formula	symmetry	case	method	remark	result
Ag2SeO3	P21/c	Sb substituting for Se, 1 in 8	r²SCAN	doubtful: two programs disagree under PBEsol	substitution energy E$_{sub}$ -0.07 eV
Sc2AsSb	P4/mmm	(110) surface, 11.2 Å film	GGA-PBEsol	-	specific surface energy 0.62 J/m²